Calculated properties

Formula	Space group	Theory	Result
Cs<sub>3</sub>Mn<sub>2</sub>Br<sub>2</sub>Cl<sub>5</sub>	I4/mmm	r²SCAN+U+rVV10 shifted to the HSE06 gap	n<sub>∞</sub> 1.76; high-frequency relative permittivity 3.11; n(589 nm) 1.79; long-wavelength refractive-index anisotropy 0.010; birefringence Δn at 589 nm 0.011; Abbe's number 37
La4BiAsTe2	P2/m	r²SCAN+rVV10	interband ε<sub>2</sub> at 0.5 eV 12; interband ε<sub>2</sub> at 0.75 eV 5.8; interband ε<sub>2</sub> at 1 eV 2.3; interband ε<sub>2</sub> at 1.25 eV 1.2; interband ε<sub>2</sub> at 1.5 eV 1.3; interband ε<sub>2</sub> at 2 eV 4.7
CaMgCu<sub>2</sub>Ga<sub>2</sub>	P-3m1	r²SCAN	interband ε<sub>2</sub> at 0.5 eV 29; interband ε<sub>2</sub> at 0.75 eV 33; interband ε<sub>2</sub> at 1 eV 25; interband ε<sub>2</sub> at 1.25 eV 16; interband ε<sub>2</sub> at 1.5 eV 15; interband ε<sub>2</sub> at 2 eV 15
Cs<sub>2</sub>SiTe<sub>4</sub>	C2/m	r²SCAN+rVV10	effective mass of holes in the b direction 0.34 mₑ; hole effective mass m<sub>h</sub>* at 17° from [001] 2.4 mₑ; m<sub>h</sub>* (17° from a*) 7.7 mₑ